[r2SCAN on HSE06 geometries] wurtzite AlN (P63mc), O on N's site next to Zr on Al's site, charge +1, spin 1/2, about Cs symmetry, nucleus: N with 3 Al at 1.87 to 1.88 Å and 1 Zr at 2.21 Å, 2.21 Å from the atom with the most spin: quadrupolar coupling constant CQ for nitrogen-14 = 0.34 MHz, N↑ − N↓ in the atom's Voronoi cell = 0.056 electrons
[r2SCAN on HSE06 geometries] β-Si3N4, Pd incorporated on the Si sublattice, charge -3, spin 1/2, about C1 symmetry, nucleus: N with 2 Si at 1.65 Å and 1 Pd at 2.13 Å, 2.13 Å from the atom with the most spin: quadrupolar coupling constant CQ for nitrogen-14 = -2.08 MHz, N↑ − N↓ in the atom's Voronoi cell = 0.164 electrons
[r2SCAN on HSE06 geometries] hexagonal BN, Mg incorporated on the B sublattice complexed with a N-site vacancy, at the measured lattice, charge +1, spin 1/2, about Cs symmetry, nucleus: N with 3 B at 1.44 Å, 2.44 Å from the atom with the most spin, mean of 2 alike: quadrupolar coupling constant CQ for nitrogen-14 = 0.25 MHz, N↑ − N↓ in the atom's Voronoi cell = 0.030 electrons